Calculated properties

According to optB88-vdW//rev-vdW-DF2, the reaction Ru(C6H6)(chd)* → Ru(C6H6)* + chd* on Ru(0001) precovered with 7.5 NH per nm² (1.59 nm² cell, chd: 1,3-cyclohexadiene) (remark: the same calculation in rev-vdW-DF2 missed its lab check on clean surfaces' barriers; the clean surface's value is doubtful; DFT didn't follow the whole path; it binds differently on the clean surface) has an energy of the transition state less that on the clean surface, both relative to the gas of 1.24 eV.
At the r2SCAN+rVV10//rev-vdW-DF2 level, MoCl₂* → MoCl* + Cl* on Mo(110) precovered with 7.1 N/nm² (supercell area of 1.12 nm²) (remark: the same calculation in rev-vdW-DF2 missed its lab check on clean surfaces' barriers; the saddle has no imaginary mode on a rigid slab; the layer rearranges into a higher form than its reference, and a lower one may exist) shows an energy of the transition state less that on the clean surface, both relative to the gas of 0.44 eV.
According to RPBE//rev-vdW-DF2, the Langmuir–Hinshelwood step RhCl(PF₃)₂* + Si* → Rh(PF₃)₂* + SiCl* on the (111) surface of Rh precovered with 10.2 Si per nm² (supercell area of 1.57 nm²) (remark: the clean surface's value is doubtful; the barrier may be too low, as DFT didn't follow the whole path; the clean surface's cell may differ in width) has an energy of the transition state less that on the clean surface, both relative to the gas of -0.15 eV.